DFT results

At the HSE06-D3(BJ)//r2SCAN+rVV10 level, the reaction Pb (adatom) + Sb (top layer) → Pb (top layer) + Sb (adatom) (incorporation of an adatom) on clean Si(001)-(2×1) surface with Sb as the topmost atomic layer (2.36 nm² cell) (remark: not checked against measurements; includes a rearrangement of the surface) shows an incorporation energy (negative if favourable) of 1.09 eV.
At the r2SCAN+rVV10 level, the reaction Al (adatom) + Ga (top layer) → Al (top layer) + Ga (adatom) (incorporation of an adatom) on unpassivated clean GaP(110) surface (1.25 nm² cell) (remark: not checked against measurements) shows an incorporation energy (negative if favourable) of -0.65 eV.